At the GGA-PBE level, La substituting for Ba in BaSrCuO2Br (space group R3m) (1 in 4) (remark: doubtful: the moment doesn't fit the electron count, so bands are partly filled on this k-mesh) shows a total spin moment m_s of the cell of 0.842 Bohr magnetons and a maximum site-projected spin moment of 0.036 Bohr magnetons.

According to GGA-PBE, an ordered Hf0.5Zr0.5O2(0 1 0) slab (space group Cmmm) (10.4 Å thick) has an E_surf of 1.1 J/m^2.

At the GGA-PBEsol level, CaPbS2 (space group R-3m) shows a hole effective mass (harmonic mean over directions) of 0.311 m0.

According to PBE+D3(BJ), Ta2W2Se7Te (space group P1) has an electronic density of states near the Fermi level (within about 0.4 eV) of 0.504 states/eV per atom.

At the GGA-PBE level, an YF3(10-10) slab (space group P-3m1) (17.0 Å thick) (remark: doubtful: it includes the strain energy of another functional's geometry) shows an E_surf of 0.2 J/m^2.

At the r²SCAN level, LaZn2Pt3 (space group Cmmm) (remark: doubtful: it includes the strain energy of another functional's geometry) shows a ΔE_mix vs. P6/mmm LaZn5 and P6/mmm LaPt5 of -231.9 meV per atom.

At the GGA-PBEsol level, a wurtzite GaN(10-10) slab (space group P63mc) (11.0 Å thick) shows a mean nearest-neighbor separation of 1.890 Å, a slab thickness d between the centres of the outermost atoms of 9.146 Å and a minimum interatomic distance of 1.810 Å.

According to GGA-PBE, ordered W0.5Mo0.5 (space group Cmmm) has a lattice parameter a of 3.174 Å, a b-axis length of 4.497 Å, a unit-cell edge length c of 13.42 Å, a ρ_calc of 14.55 g/cm^3, a mean nearest-neighbor separation of 2.739 Å and a minimum interatomic distance of 2.732 Å.

At the PBE+D3(BJ) level, a neutral missing Cd atom (v_Cd) in MgCdZnO3 (space group P3m1) (24-atom supercell, elemental reference states) (remark: doubtful: it includes the strain energy of another functional's geometry) shows a ΔE_f of 3.6 eV.

At the GGA-PBE level, PbGe3TeSe3 (space group Cm) shows an incompressibility of 30 GPa.

According to GGA-PBE, a NbSiC2(11-20) slab (space group R3m) (6.4 Å thick) has an E_surf of 1.7 J/m^2.

At the PBE+D3(BJ) level, an atomically thin sheet of RuOCl2 (space group Immm) (1-layer) shows a work function of 5.7 eV.